Crystal; Space group; Case; Theory; Remark; Result
amorphous SiO2 with 4.1 OH per nm²; -; "band of the bend of OH bonded to Si (the lower in wavenumber of 2 such; 2 modes per cell) at the reacting site after the step O-H* + SiMe3(OEt) → O-SiMe2(OEt)* + CH4, 1.5 nm² cell"; rev-vdW-DF2; "not checked against measurements; one small patch, and a learned potential made the glass; the product may have lower forms"; absolute IR intensity A per cell (E-field perpendicular to the surface) 130 km/mol
pristine Cu(111); -; Si atom (bonded to 2 H and 2 N, and to 2 Cu of the surface) of intact adsorbed SiH2(NMe2)2, at a coverage of 1.14/nm²; r²SCAN ΔSCF on r²SCAN+rVV10 geometries; its lab check passed, but had no case like this; Si 2p3/2 binding energy (referenced to the Fermi level, calibrated to one measured line) 100.80 eV
tetragonal PbTiO3; P4mm; Ce on Pb's site, with the pure elements as reservoirs; r²SCAN with HSE06 band edges; not checked against measurements; "formation energy for E_F in the middle of the band gap -6.00 eV; most stable charge state with the Fermi level at midgap 1 e"
wurtzite AlN; P63mc; Tc on Al's site, net spin 1 μB at charge +1 and 0 μB at charge 0; HSE06 hybrid DFT; such values missed their lab check; "E_rel (q = +1, from the q = 0 geometry) 0.69 eV; Huang–Rhys S of the final charge state +1 after a vertical transition at the geometry of charge state 0 12; effective phonon frequency ħΩ for charge state +1 in the +1/0 configuration coordinate diagram 47 meV; E_rel (q = 0, from the q = +1 geometry) 0.68 eV; Huang–Rhys S of the final charge state 0 after a vertical transition at the geometry of charge state +1 12; effective phonon frequency ħΩ for charge state 0 in the +1/0 configuration coordinate diagram 46 meV"